With HSEsol, we obtain for a freestanding sheet of BiSbTe3 a conduction band minimum below the vacuum level of 4.29 eV. With DFT-PBE, we obtain for the (100) facet of rutile (TiO2) (7.0 Å thick film) a conduction band minimum below the vacuum level of 5.72 eV. In the lab, TiO2 (rutile, P42/mnm) shows an electron affinity of 3.9 eV (approximate). With DFT (r2SCAN), we obtain for the (11-20) facet of In5N2As3 in R3m, no. 160 (4.0 Å thick film) a conduction band minimum below the vacuum level of 3.76 eV. With DFT-PBE, we obtain for the (010) facet of Ge2BiSbTe5 in Cm, no. 8 (12.3 Å thick film) a conduction band minimum below the vacuum level of 4.00 eV. With DFT (LDA), we obtain for the (11-20) surface of K2ClI in R-3m (4.5 Å film) a conduction band minimum below the vacuum level of 1.87 eV. With revPBE+D3(BJ), we obtain for a freestanding sheet of BiSbSe3 in C2/m, no. 12 (2 ML) a conduction band minimum below the vacuum level of 4.78 eV. With DFT-PBE, we obtain for the (010) facet of Pb2SnSe2Te in Imm2, no. 44 (12.4 Å thick film) a conduction band minimum below the vacuum level of 3.49 eV. With HSE06@PBE, we obtain for a (111) surface slab of CaCl2 (with a thickness of about 8 Å) a conduction band minimum below the vacuum level of 1.73 eV. With DFT-PBE, we obtain for the (11-20) surface of Ga2NAs in P3m1 (5.4 Å film) a conduction band minimum below the vacuum level of 4.56 eV. Calculations on a freestanding sheet of CdCl2 in R-3m, no. 166 (2 ML) with HSE06@PBE yield a conduction band minimum below the vacuum level of 3.81 eV. With vdW-DF-C09, we obtain for the (110) facet of AlTaO4 in I41md, no. 109 (4.6 Å thick film) a conduction band minimum below the vacuum level of 4.09 eV. With DFT-PBE, we obtain for the (100) facet of Si3C2Ge in Imm2, no. 44 (8.1 Å thick film) a conduction band minimum below the vacuum level of 4.89 eV.